Computed values

- distorted cubic TaN(100) without adsorbates, surface Ta atom (bonded to 5 N, and to Si of the adsorbate; 0.6 Å below the adsorbate-free surface's top heavy atom) beside intact adsorbed SiCl4, coverage 0.65 per nm²: RPBE ΔSCF on r2SCAN+rVV10 geometries (remark: its lab check passed, but had no case like this; the thin slab distorts; the surface is metastable, as it has a lower form; partly dissociated, with a bond stretched by over 18%; the slab is probably too thin, so it may be 0.4 eV off; its calibration, in a metal, may not carry over; at best metastable, as a reacted form is lower) Ta 4f7/2 binding energy (referenced to the Fermi level, calibrated to one measured line) 23.73 eV
- pristine Ta(110), surface Ta atom (bonded to 10 Ta, and to Cl of the adsorbate; level with the adsorbate-free surface's top heavy atom; one of 7 alike) beside reacted MoCl5 (split into Mo (on Ta) and 5 × Cl (on Ta)), coverage 0.81 per nm²: r2SCAN ΔSCF on r2SCAN+rVV10 geometries (remark: its lab check passed, but had no case like this; other products may be lower) Ta 4f7/2 binding energy (referenced to the Fermi level, calibrated to one measured line) 21.96 eV, Ta 4f7/2 CLS relative to the substrate component 0.39 eV, ΔBE_initial(Ta 4f7/2) vs. substrate peak 0.50 eV, screening component of the substrate-referenced tantalum 4f7/2 binding-energy shift -0.11 eV